Cu(C2H4)(a) → Cu(a) + C2H4(a) on the (111) face of copper; RPBE//rev-vdW-DF2 (remark: the top lies below the separated reactants or products); activation barrier relative to the adsorbed reactant 0.84 eV
one Mo atom on a free-standing 1H-MoSe2 monolayer with an Se tetravacancy, two adjacent sites vacant in both the top and bottom faces; r2SCAN+rVV10 (remark: not checked against measurements; leaving the opening costs more); penetration barrier through the sheet from the landing site 0.92 eV
amorphous oxide with a metal composition of In:Ga:Zn = 2:1:3, Zn atom (neighbours O at 1.89, 1.99, 2.02 and 2.04 Å; nearest metal In at 3.03 Å; 5.02 Å from the defect) at an O vacancy holding one H (charge 0; as H on metal; the missing O was bonded to 2 In and 2 Zn; nearest metals Zn at 1.9 Å, In at 2.0 Å, Zn at 2.0 Å, In at 2.5 Å and In at 3.5 Å); HSE06 on r2SCAN geometries (remark: a learned potential made the glass; it may ionize in a larger cell; this form is never the stable one in HSE06); integrated s spin density within the atom's PAW sphere 0.006 electrons; spin-up minus spin-down p occupancy of the atom's PAW sphere 0.004 electrons; spin-up minus spin-down d occupation in the atom's PAW sphere 0.000 electrons
4H-SiC (P63mc), Pd on Si's site, on the 2b site with 4 C neighbours at a mean 1.89 Å; DD-RSH-CAM; shortest Pd–C separation, defect charge +2 2.00 angstrom; Pd dopant offset from the lattice site at q = +2 0.03 angstrom; shortest Pd–C separation, defect charge +1 2.02 angstrom; Pd dopant offset from the lattice site at q = +1 0.04 angstrom; shortest Pd–C separation, defect charge 0 2.03 angstrom; Pd dopant offset from the lattice site at q = 0 0.02 angstrom
wurtzite gallium mononitride (No. 186), interstitial iron atom, charge +1, spin 3/2, about C3v symmetry, nucleus: Fe with 3 N at 2.11 Å and 6 Ga at 2.29 to 2.53 Å, part of the defect and with the most spin; HSE06; site spin magnetisation (Voronoi-cell integration) 2.775 electrons; PAW-sphere s spin population of the atom 0.014 electrons; site-projected net spin of p character (PAW sphere) 0.025 electrons; atomic d spin population ρ_d (PAW sphere) 2.692 electrons
wurtzite GaN with Mg on 6.25% of the cation sites and compensating vacancies on 2.08% of the N sites, stress-free, one quasi-random Ga45Mg3N47 cell, uniform polarization reversal through the layered hexagonal structure; PBEsol (remark: not checked against measurements); polarization switching barrier 400.7 meV per formula unit; ΔE(reversed − initial), same dopant site occupancy -1.0 meV per formula unit
zinc-blende gallium(III) antimonide (No. 216), tantalum atom occupying a gallium lattice site; HSE06; shortest Ta–Sb separation, defect charge 0 2.69 angstrom; Ta dopant offset from the lattice site at q = 0 0.06 angstrom
amorphous ternary oxide containing gallium and zinc in a mole ratio of 1 to 1, H atom (neighbours Zn at 1.67 Å (which has 3 O), Zn at 1.90 Å (4 O); nearest O at 2.24 and 2.54 Å) at interstitial H (charge 0; as H on metal; nearest metals Zn at 1.7 Å, Zn at 1.9 Å, Ga at 3.1 Å, Zn at 3.4 Å and Ga at 3.6 Å); HSE06 on r2SCAN geometries (remark: a learned potential made the glass; the structure isn't a minimum in HSE06; this form is never the stable one in HSE06); ¹H Fermi contact hyperfine coupling 809 MHz; ¹H hyperfine coupling tensor principal component (smallest in magnitude) 806 MHz; principal value of A(¹H) with the second-largest magnitude 807 MHz; principal value of A(¹H) with the largest magnitude 815 MHz
free-standing (101) slab of monoclinic (P21/c) ZrO2 with 7 cation layers, before adsorption; r2SCAN+rVV10 (remark: this method missed its lab check); Δd_1,2/d_bulk (cation layers counted from the surface, average of both surfaces) -26.2 %; Δd_2,3/d_bulk (cation layers counted from the surface, average of both surfaces) 17.1 %; Δd_3,4/d_bulk (cation layers counted from the surface, average of both surfaces) -1.8 %
the gas-phase ligand exchange TiCl4 + AlI3 → TiCl3I + AlClI2; ωB97X-D3(BJ); r(Ti–Cl) of the reacting bond in the first reactant 2.16 angstrom; Mayer bond order of the first reactant's reacting titanium–chlorine bond 1.20; Hirshfeld stockholder charge of the first reactant's titanium atom 0.42 e; length of the aluminum–iodine bond that reacts in the second reactant 2.43 angstrom; MBO of the reacting Al–I bond in reactant 2 1.29; Hirshfeld charge at the Al center of the second reactant 0.35 e
diamond cubic elemental silicon, substitutional arsenic, net charge +1 e; r2SCAN; onsite force constant Φ_ii of the arsenic atom along any direction 12.3 eV/Å²
aqueous wet-etch step in which water, with help from H3PO4, breaks the Si-O bond of the low-k OSG model Si(CH3)(OH)2-OSiH3, 3 added explicit waters, c(etchant) = 1 mol/L, direct no-adduct path instead of the lowest path located; ωB97M-V/SMD//B3LYP-D4 (remark: this method missed its lab check); Gibbs energy of activation at 25 °C taken as the largest increase from the reactants or any preceding minimum 102.2 kJ/mol
gaseous Cr(O)HEt, name: ethylhydridooxochromium; ωB97M-V//ωB97X-D3(BJ) (remark: not checked against measurements); adiabatic IE with rearrangement upon ionization 6.23 eV
gas-phase reaction CH3CH2OH + cyclo[OSiH2OSiH2OSiH2] → CH3CH2OSiH2OSiH2OSiH2OH, second reactant: a molecular model of a siloxane ring of three Si; surface modeled: silica; ωB97M-V//ωB97X-D3(BJ) (remark: not checked against measurements); Δ‡H at 298 K (singlet PES, referenced to separated reactants) 80.7 kJ/mol
amorphous ternary oxide containing gallium and zinc in a mole ratio of 2 to 1, Ga atom (bonded to 4 O; 3.82 Å from the defect) at interstitial H (charge -1; as a hydroxyl; nearest metals Ga at 2.4 Å, Zn at 2.4 Å, Ga at 2.7 Å, Ga at 2.9 Å and Ga at 2.9 Å); r2SCAN (remark: such values missed their lab check; a learned potential made the glass; metals trap two of the electrons, and in HSE06 such forms are almost never as stable as charge +1; includes a lasting rearrangement of the glass); C_Q(⁷¹Ga) 15.9 MHz; EFG asymmetry parameter η 0.30
amorphous ternary oxide containing indium and zinc in a mole ratio of 1 to 1, In atom (neighbours O at 2.07, 2.11, 2.12, 2.18 and 2.52 Å; nearest metal In at 3.10 Å; 2.43 Å from the defect) at an O vacancy (charge +1; the missing O was bonded to 4 In; nearest metals In at 2.1 Å, In at 2.3 Å, In at 2.4 Å, In at 2.4 Å and Zn at 3.3 Å); HSE06 on r2SCAN geometries (remark: a learned potential made the glass; it may ionize in a larger cell; this form is never the stable one in HSE06); integrated s spin density within the atom's PAW sphere 0.009 electrons; spin-up minus spin-down p occupancy of the atom's PAW sphere 0.001 electrons; spin-up minus spin-down d occupation in the atom's PAW sphere 0.002 electrons
AlH3Cl(ads) → AlH2Cl(ads) + H(ads) on the Ru(0001) surface; optB88-vdW//rev-vdW-DF2 (remark: the same calculation in rev-vdW-DF2 missed its lab check); activation barrier relative to the adsorbed reactant 0.09 eV
ferroelectric o-phase (Pca21) Hf0.5Zr0.5O2 (001) layer between two grounded Cu (110) contacts, 8 cation planes thick, ordered alloy, fcc Cu strained to fit the film, abrupt single-domain model, polarization counted from cubic fluorite, at the interface that the polarization points away from; r2SCAN+rVV10 (remark: not checked against measurements); density of atomic contacts across the interface between film-side O and electrode-side Cu 13.3 per nm²; minimum O(film)–Cu(electrode) interatomic distance d_min 1.96 angstrom; mean interfacial bond length between film O and electrode Cu 2.03 angstrom; density of atomic contacts across the interface between film-side Hf and electrode-side Cu 9.5 per nm²; minimum Hf(film)–Cu(electrode) interatomic distance d_min 2.77 angstrom; mean interfacial bond length between film Hf and electrode Cu 3.25 angstrom
InSb (F-43m), in tension along [111], other stresses relaxed; r2SCAN; lateral strain in the [1-10] direction at 15% elongation -2.0 %; lateral strain in the [1-10] direction at 17.5% elongation -2.0 %; lateral strain in the [1-10] direction at 18.8% elongation -2.0 %; lateral strain in the [1-10] direction at 20% elongation -1.9 %
gaseous AsCl2(OEt)⁺, doublet, cation of: dichloro(ethoxy)arsine; ωB97X-D3(BJ) (remark: the ion is at best metastable); most positive spin population of an individual chlorine atom from Hirshfeld analysis 0.17; Hirshfeld spin population on the ethoxy ligand 0.23
an isolated pair of neutral Mn and Ba atoms, lowest electronic state found; scalar-relativistic r2SCAN; highest occupied molecular orbital energy at a separation of 0.7 Å -2.51 eV; highest occupied molecular orbital energy at a separation of 0.8 Å -4.21 eV; highest occupied molecular orbital energy at a separation of 0.9 Å -3.27 eV; highest occupied molecular orbital energy at a separation of 1 Å -3.41 eV; highest occupied molecular orbital energy at a separation of 1.1 Å -4.45 eV; highest occupied molecular orbital energy at a separation of 1.2 Å -4.33 eV
single Ta atom on freestanding 1T-PtSe2 monolayer with one Se vacancy in the top Se layer; rev-vdW-DF2 on r2SCAN+rVV10 geometries (remark: the same calculation in r2SCAN+rVV10 missed its lab check; may not be converged); energy at the penetration transition state, referenced to the free atom -4.19 eV
3C polytype of SiC (F-43m) with arsenic substituting for 3.7% of the silicon at a dopant density of 1.8×10²¹ cm⁻³, periodically doped with neutral impurities, r2SCAN cell parameters from before doping, excluding SOC; TASK on r2SCAN geometries (remark: not checked against measurements); dopant scattering strength for electrons 0.89 eV from the band edge at scattering vector 0.96 Å⁻¹, as rms matrix element times cell volume 18 eV Å³
electron-induced loss of a singly charged chlorine cation from gas-phase COCl2 leaving neutral ClCO and 2 free electrons; CCSD(T)//ωB97X-D3(BJ) (remark: not checked against measurements); thermodynamic energy threshold E_thr at 0 K 16.12 eV
β-Ga2O3 (C2/m) with Tl on 8.33% of the Ga sites (3.2×10²¹ cm⁻³), periodic array of neutral dopants, site beside 6 O, at the undoped r2SCAN lattice, site symmetry m; r2SCAN (remark: not checked against measurements); average Tl nearest-neighbor distance 2.206 angstrom; shortest nearest-neighbour bond length at the thallium atom 2.122 angstrom; largest first-shell Tl–neighbor separation 2.294 angstrom; shift of Tl away from its nominal lattice site 0.20 angstrom; avg. NN bond length of the replaced host atom (undoped) 1.998 angstrom; average linear lattice strain if the cell were allowed to relax 1.229 %
gaseous WO2(NH2)2, name: diamidodioxotungsten; ωB97M-V without VV10//ωB97X-D3(BJ) (remark: not checked against measurements); α_iso (static, electronic) 9.36 Å3
a free-standing (011) film of 8 cation layers cut from polar orthorhombic (Pca21) Hf0.5Zr0.5O2, polar axis c, Hf and Zr in alternate planes, 1×2 cell, with 3 × (OH⁻ added on the positive face and H⁺ added on the negative face) per 75 Å² cell; r2SCAN+rVV10 (remark: not checked against measurements; it may have no barrier to the lower form; sensitive to the arrangement of H; only metastable; the k-mesh can miss a band edge); electron affinity E_vac − E_C (bulk E_C, surface with positive bound polarization charge) 2.26 eV; bulk-referenced electron affinity (negative polarization face) 2.18 eV
tetragonal (P42/nmc) phase of Hf0.5Zr0.5O2 doped with Ga on 6.25% of cation sites, with 1.56% of the O sites vacant for charge compensation, film constrained in plane to the (111) net of the polar phase, biaxially strained by +1%, own lowest-energy orientation, alloy modeled by one Hf15Zr15Ga2O63 SQS; r2SCAN+rVV10 (remark: the tetragonal cell is distorted, and is tetragonal only on average); effective number of nearest neighbors of Ga 4.0; average bond distance of Ga to its bonded neighbors 1.897 angstrom; effective number of nearest neighbors of Hf 6.4; average bond distance of Hf to its bonded neighbors 2.125 angstrom; effective number of nearest neighbors of Zr 6.5; average bond distance of Zr to its bonded neighbors 2.145 angstrom
CO adsorbed on the Si-terminated C54 TiSi2(111) surface; rev-vdW-DF2 (remark: this method missed its lab check); binding energy to the surface (negative if bound) -1.33 eV; formation energy referenced to gas-phase CH4, H2O and H2 1.42 eV
monoclinic hafnium(IV) oxide (No. 14), complex of a lanthanum atom occupying a hafnium lattice site and an interstitial hydrogen atom, charge -1, spin 1/2, about C1 symmetry, nucleus: La with 7 O at 2.24 to 2.48 Å and 1 H at 2.83 Å, part of the defect, 3.51 Å from the atom with the most spin; r2SCAN on HSE06 geometries (remark: hardly checked against measurements for such a metal; this charge is never the stable one; the isotropic part lacks core polarization); A_iso(¹³⁹La) -2.00 MHz; lanthanum-139 axial hyperfine parameter b (with A∥ = a + 2b) 0.83 MHz
bare amorphous InGaZnO4, etch step CH3Cl(g) → CH3 (on 1 O) + Cl (on 2 Zn) (CH3Cl breaking its C-Cl bond), 1.16 nm² cell; HSE06-D3(BJ)//r2SCAN+rVV10 (remark: not checked against measurements; one patch of a glass that a learned potential made); adsorption energy before reaction (negative if bound) -0.98 eV; reaction energy referenced to the separated reactants -2.38 eV
CrB-type tantalum monoboride, r2SCAN-optimized geometry with lattice parameters c < a < b; LAK; product of bulk resistivity and electron mean free path for current along a, with constant mean free path 19.5 ×10⁻¹⁶ Ω m²; b-axis ρ₀λ figure of merit in the constant-mean-free-path approximation 13.2 ×10⁻¹⁶ Ω m²; product of bulk resistivity and electron mean free path for current along c, with constant mean free path 13.1 ×10⁻¹⁶ Ω m²; resistivity times electron mean free path (same λ for all states, from the directional mean of the conductivity) 14.7 ×10⁻¹⁶ Ω m²